DFT results

tetragonal Zr2TiGeO8 in I-4, substitutional Sb impurity at the Ge site (Sb_Ge), 1/4 substitution
functional: PET-OMat-S (machine-learned potential)
substitution energy E_sub: 2.01 eV

elpasolite-type K2LiFeF6, substitutional Br impurity at the F site (Br_F), 1/24 substitution
functional: GGA-PBEsol
substitution energy E_sub: 3.32 eV

Ta2AlC MAX phase, substitutional Sb impurity at the Ta site (Sb_Ta), 1/16 substitution
functional: vdW-DF-cx
remark: doubtful: it includes the strain energy of another functional's geometry
substitution energy E_sub: 4.97 eV

HfZr3N4 in P4/mmm, P substituting for N (next to 6 Zr), 1 in 16
functional: SevenNet-0 (machine-learned potential)
substitution energy E_sub: 2.63 eV

tetragonal Ag2CuTiS4 in I-42m, substitutional Cr impurity at the Ti site (Cr_Ti), 1/4 substitution
functional: DFT-LDA
remark: doubtful: it includes the strain energy of another functional's geometry
substitution energy E_sub: 1.73 eV

orthorhombic GeSi5 in Amm2, substitutional C impurity at the Ge site (C_Ge), 1/12 substitution
functional: r²SCAN+rVV10+SOC
remark: doubtful: it includes the strain energy of another functional's geometry
substitution energy E_sub: 1.41 eV

kesterite Cu2ZnGeTe4, substitutional Hf impurity at the Cu site (Hf_Cu) (site 2 of 2), 1/8 substitution
functional: r²SCAN+SOC
remark: doubtful: it includes the strain energy of another functional's geometry
substitution energy E_sub: 0.30 eV

tetragonal Y2Cu3Zn4Al in P-4m2, substitutional Si impurity at the Al site (Si_Al), 1/4 substitution
functional: r²SCAN
substitution energy E_sub: -0.03 eV

monoclinic RhTaO4 in P2/c, substitutional Ir impurity at the Rh site (Ir_Rh), 1/4 substitution
functional: r²SCAN+rVV10
substitution energy E_sub: 0.80 eV

triclinic Ga3Al2BAs6 in P1, substitutional Cd impurity at the Al site (Cd_Al) (site 1 of 2), 1/4 substitution
functional: DFT-LDA
remark: doubtful: it includes the strain energy of another functional's geometry
substitution energy E_sub: 1.45 eV

A15 Nb3Bi, Al substituting for Bi, 1 in 8
functional: PET-MAD-S 1.6 (machine-learned potential)
substitution energy E_sub: -0.95 eV

AlB2-type ScB2, substitutional Pb impurity at the Sc site (Pb_Sc), 1/8 substitution
functional: HSE
substitution energy E_sub: 6.40 eV

tetragonal TiVO4 in I4_1md, substitutional N impurity at the O site (N_O) (next to 1 Ti and 2 V), 1/24 substitution
functional: GGA-PBEsol
substitution energy E_sub: 3.16 eV

orthorhombic PbO2 in Pnma, substitutional Hf impurity at the Pb site (Hf_Pb), 1/8 substitution
functional: DFT-LDA
remark: doubtful: it includes the strain energy of another functional's geometry
substitution energy E_sub: -7.78 eV

tetragonal CdAs2 in I4_122, substitutional Cu impurity at the As site (Cu_As), 1/16 substitution
functional: GGA-PBEsol
substitution energy E_sub: 1.59 eV

orthorhombic TiPdSi in Pnma, substitutional Al impurity at the Si site (Al_Si), 1/8 substitution
functional: r²SCAN
substitution energy E_sub: 0.91 eV

tetragonal MoCuAl4 in P4/mmm, substitutional Fe impurity at the Cu site (Fe_Cu), 1/4 substitution
functional: GGA-PBEsol
substitution energy E_sub: 0.74 eV

hexagonal Y5Sn3 in P6_3/mcm, substitutional As impurity at the Sn site (As_Sn), 1/12 substitution
functional: HSE
substitution energy E_sub: -0.82 eV

tetragonal Ca2AuCu3Ge4 in P-4m2, substitutional In impurity at the Au site (In_Au), 1/4 substitution
functional: SG4
remark: doubtful: it includes the strain energy of another functional's geometry
substitution energy E_sub: 0.51 eV

hexagonal LaAu5 in P6/mmm, substitutional Ta impurity at the La site (Ta_La), 1/6 substitution
functional: r²SCAN+SOC
remark: doubtful: it includes the strain energy of another functional's geometry
substitution energy E_sub: 4.77 eV

cubic Bi2Pd in Pa-3, substitutional Sn impurity at the Bi site (Sn_Bi), 1/16 substitution
functional: HSE
substitution energy E_sub: -0.03 eV

NiAs-type AlAs in P63/mmc, Br substituting for As, 1 in 24
functional: OFR2
remark: doubtful: it includes the strain energy of another functional's geometry
substitution energy E_sub: -0.58 eV

Cd2Hg2SeTe3 in P-4m2, Ga substituting for Hg, 1 in 8
functional: GGA-PBEsol
substitution energy E_sub: 0.19 eV

A15 Mo3Pt in Pm-3n, substitutional Au impurity at the Pt site (Au_Pt), 1/8 substitution
functional: r²SCAN
substitution energy E_sub: 1.12 eV